DFT results

a-InGaO (In:Ga = 3:1), In atom (neighbours O at 2.09, 2.13, 2.17, 2.17 and 2.22 Å; nearest metal In at 3.23 Å; 2.77 Å from the defect) at an O vacancy (charge +2; the missing O was bonded to 3 In; nearest metals In at 2.3 Å, In at 2.4 Å, In at 2.5 Å, In at 2.8 Å and Ga at 3.7 Å) by DFT-r2SCAN (remark: such values missed their lab check, which had only other elements; a learned potential made the glass) → quadrupole coupling constant C_Q of ¹¹⁵In 250 MHz, quadrupolar asymmetry 0.83
amorphous InGaZnO4, In atom (with a share of the trapped electrons; neighbours O at 2.18, 2.24 and 2.40 Å; nearest metal Ga at 2.77 Å; 2.56 Å from the defect) at an O vacancy holding one H (charge -1; as H on metal; the missing O was bonded to 1 In, 1 Ga and 1 Zn; nearest metals Ga at 1.8 Å, Zn at 2.1 Å, In at 2.6 Å, Zn at 2.7 Å and Zn at 3.3 Å) by DFT-r2SCAN (remark: such values missed their lab check, which had only other elements; a learned potential made the glass; it may ionize in a larger cell; metals trap two of the electrons, and in HSE06 such forms are almost never as stable as charge +1; includes a lasting rearrangement of the glass) → quadrupole coupling constant C_Q of ¹¹⁵In -347 MHz, quadrupolar asymmetry 0.78